formula & system & theory & remark & A$_{iso}$(⁶⁹Ga) [MHz] & axial hyperfine coupling constant b of ⁶⁹Ga (with A∥ = a + 2b) [MHz] \\
\hline
α-GaN & ($\mathrm{V_{Ga}}$ + $\mathrm{Zn_{Ga}}$) complex, charge -1, spin 3/2, about C1 symmetry, nucleus: Ga with 4 N at 1.90 to 1.97 Å, 1.9 Å from the atom with the most spin & r2SCAN on HSE06 geometries & the isotropic part lacks core polarization; in a test radical the isotropic part was over 25% off the all-electron value & -37.0 & 0.54 \\
beta-Ga$_2$O$_3$ & ($\mathrm{Li_{i}}$ + $\mathrm{Be_{Ga}}$) complex, charge +1, spin 1/2, on the Ga site with 4 O at a mean 1.84 Å, about Cs symmetry, nucleus: Ga with 6 O at 1.91 to 2.08 Å, 2.08 Å from the atom with the most spin, mean of 2 alike & DD-PBE0 on HSE06 geometries & the isotropic part lacks core polarization & -52.3 & 0.47 \\